HSE06 hybrid DFT run on TaNbVW, (110) film, about 11 Å thick, with Ti for the outermost Nb finished: calculated band gap = 0.00 eV
BEEF-vdW run on Nb6Ni7, (10-11) film, about 8 Å thick, with Ta for the outermost Nb finished: calculated band gap = 0.00 eV
HSE06 hybrid DFT run on orthorhombic Ba2Cu3O5 (100) surface [Cmmm, #65], 5.9 Å slab finished: calculated band gap = 0.00 eV
HSE06 hybrid DFT run on rhombohedral Cr2Pd2C (10-11) surface [R-3m, #166], 9.6 Å slab finished: calculated band gap = 0.00 eV